Computed values

Crystal  Symmetry  Case  Theory  Remark  Result
B2 AuZn  Pm-3m  197Au Mössbauer spectrum  r²SCAN  -  Au Mössbauer ΔE_Q 0.01 mm/s; electric field gradient V_zz at Au 0.084 ×10²¹ V/m²; Au-site field-gradient asymmetry parameter 0.00
iron gold oxide FeAuO3  C2/m  -  r²SCAN+SOC  -  magnetocrystalline anisotropy constant 0.97 MJ/m³; magnetic anisotropy ΔE 0.38 meV per magnetic atom
Sc2TeS2  Immm  missing sulfur atom (v_S)  HSE06  further charges may be stable  E(1+/2+) - E_VBM 1.01 eV; E_CBM - E(1+/2+) 0.52 eV; E(0/1+) - E_VBM 1.34 eV; donor ionization energy (0/1+) 0.18 eV
scandium cobalt nickel silicide ScCoNiSi2  I-4m2  -  r²SCAN+SOC  -  magnetocrystalline anisotropy constant -0.17 MJ/m³; magnetic anisotropy ΔE -0.073 meV per magnetic atom
C6ON2S4F  Cmc2_1  -  r²SCAN+rVV10  -  density of states at the Fermi level 0.15 per eV per atom; bare Sommerfeld coefficient 5.0 mJ/(mol K²)
intermetallic SrPdAuAl2  P4/nmm  -  r²SCAN  -  electric field gradient V_zz at Au 7.38 ×10²¹ V/m²; Au-site field-gradient asymmetry parameter 0.00; absolute value of the nuclear quadrupole coupling constant of gold 97.6 MHz; highest Au NQR frequency 48.8 MHz
BaIn2O4  P21/m  Ni on In's site, site 2e at 0.84 0.25 0.89  r²SCAN with HSE06 band edges  -  PL FWHM (300 K, electron capture, initial charge +1) 0.66 eV
strontium gadolinium iridium oxide Sr2GdIrO6  P2_1/c  193Ir Mössbauer effect  r²SCAN  -  Ir Mössbauer ΔE_Q 1.49 mm/s; electric field gradient V_zz at Ir 8.38 ×10²¹ V/m²; Ir-site field-gradient asymmetry parameter 0.99
intermetallic ScCo5  P6/mmm  -  r²SCAN  -  Fermi-level spin polarization -57 %
Cs2PtI2Cl4  I4/mmm  -  r²SCAN+rVV10 shifted to the HSE06 gap  -  refractive index in the long-wavelength limit 3.78; index of refraction at 589 nm 1.52
zircon ScVO4  -  hydrogen interstitial (H_i)  DD-RSH-CAM  further charges may be stable  zero-phonon transition energy for hole capture by the q = 0 defect 3.40 eV; lattice relaxation energy for hole capture by the 0 charge state 1.51 eV; lower-bound estimate of the Huang–Rhys parameter S for hole trapping in charge state 0 17.3
barium selenide BaSe2  C2/m  -  r²SCAN+rVV10 shifted to the HSE06 gap  -  direct-transition absorption coefficient α(589 nm) 19 per μm